First-principles data

smithsonite (ZnCO3) in No. 167 | revPBE | single-crystal elastic constant C33 130 GPa | single-crystal elastic constant C44 29.1 GPa | single-crystal elastic constant C66 50.9 GPa
orthoferrite YbFeO3 in No. 62 | B3LYP | computed min. direct gap 3.26 eV; vs experiment: optical gap = 2.1 eV (orthorhombic)